Computed values

Crystal & Case & Theory & Remark & net Ru atom uptake per ALD cycle at 300 °C [atoms/nm²] & net Ru atom uptake per ALD cycle at 400 °C [atoms/nm²] \\
\hline
thermal ALD of Ru on Ru(10-11) from Ru(chd)(CO)3, then O2, then H2 & doses: 10 Pa for 2 s then 100 Pa for 10 s then 100 Pa for 10 s, with 5 s purges, chd: 1,3-cyclohexadiene & a mean-field microkinetic model on rev-vdW-DF2 (worse than guessing on published processes) & this model missed its lab check; the precursor already loosens a ligand as it lands; the model has no sink for the precursor's carbon, so any that stays limits growth; saturation is unsure, as dense layers rebuild the surface; by-products leave only because the model's crowding weakens their binding; unlimited, CVD-like growth from an endless supply of gas, with solid C favoured & 110000 & 72000 \\